formula & space group & case & method & remark & specific surface energy [J m⁻²] \\
\hline
orthorhombic ZrNi5B2(100) surface & Immm & d_slab = 5.1 Å & PBEsol & - & 2.8 \\
hexagonal Mg2Ga(0001) surface & P63/mmc & d_slab = 14.4 Å & r2SCAN & - & 0.6 \\
AuGaS2 & R-3m & (11-20) surface, 7.2 Å film & PBEsol & - & 0.2 \\
HfMoGe & Pnma & (100) surface, 7.0 Å film & HSE12s & doubtful: it includes the strain energy of another functional's geometry & 3.0 \\
monoclinic AuCu2NiSn2(100) surface & C2/m & d_slab = 6.5 Å & HSE03 & doubtful: it includes the strain energy of another functional's geometry & 0.8 \\
orthorhombic TaWMo2(100) surface & Immm & d_slab = 11.1 Å & TM & doubtful: it includes the strain energy of another functional's geometry & 4.1 \\
Mg6RhAg2 & P-3m1 & (10-10) surface, 8.0 Å film & BEEF-vdW & doubtful: it includes the strain energy of another functional's geometry & 0.9 \\
tetragonal Ru2CoCuAl4(110) surface & P4mm & d_slab = 8.4 Å & PBEsol & - & 2.1 \\
Ag3InSn2 & Cmcm & (010) surface, 4.3 Å film & HSEsol & doubtful: it includes the strain energy of another functional's geometry & 0.7 \\
hexagonal YbAuSb(10-10) surface & P63mc & d_slab = 4.0 Å & SCAN+rVV10 & doubtful: it includes the strain energy of another functional's geometry & 0.9 \\
Y6CuSe3S2 & C2/m & (010) surface, 11.9 Å film & HSE06 & doubtful: it includes the strain energy of another functional's geometry & 1.0 \\
PuSb & Fm-3m & (001) surface, 12.3 Å film & PBEsol+SOC & - & 0.8 \\
rhombohedral Mg4Au2In(10-11) surface & R-3m & d_slab = 4.0 Å & r2SCAN & - & 0.9 \\
tetragonal AgCuIn2S4(100) surface & I-42m & d_slab = 8.5 Å & HSE06 & - & 0.9 \\
CsRbCd2P2 & P-3m1 & (11-20) surface, 8.8 Å film & mBEEF & doubtful: it includes the strain energy of another functional's geometry & 0.4 \\
tetragonal Ag4Cu(001) surface & P4/nmm & d_slab = 19.1 Å & HSE06 & doubtful: it includes the strain energy of another functional's geometry & 0.9 \\